Simulation summary

When the H-elimination step Mo((CH3)3CN)2(N(CH3)2)2* → Mo((CH3)3CN)2(CH3NCH2)(N(CH3)2)* + H* on an Mo(321) surface carrying 16.2 B atoms nm⁻² (periodic surface cell of 1.67 square nanometres) is calculated with harmonic transition-state theory on r²SCAN+rVV10//rev-vdW-DF2 (remark: the same calculation in rev-vdW-DF2 missed its lab check on clean surfaces' barriers; the barrier may be far too high, as the path may not begin at the reactant's lowest pose; only an estimate, as no saddle converged; may be too fast, as any rise to the separated fragments isn't counted), the log10 γ at 300 °C, γ = reaction probability per gas-surface collision is 0.0.

When the reaction Ru(C2H5)Cp(CO)2* → Ru(cyclo[CCHCHCHCH])(C2H5)(CO)2* + H* on Ru(10-15) precovered with 11.8 H per nm² (periodic surface cell of 1.69 square nanometres) is calculated with harmonic transition-state theory on RPBE//rev-vdW-DF2 (remark: only an estimate, as no saddle converged; may be too fast, as any rise to the separated fragments isn't counted), the log10 of the reactive sticking probability at 300 °C, assuming no blocking by the layer is -18.4.